Simulation summary

* Mg2ZrSe4 (Cmmm, orthorhombic): r²SCAN+rVV10 density 4.67 g/cm³, energy above competing phases 30 meV/atom, cohesive energy 4.40 eV/atom
* BiFeO4 (P2/c): r²SCAN+U shear modulus 73 GPa, Young's modulus 191 GPa
* LuAl3O6 (P21/c, monoclinic): r²SCAN+rVV10 net magnetic moment 0.0 μB per atom
* ZnMn2SiS5 (P21, monoclinic): r²SCAN+rVV10 volume 21 Å³ per atom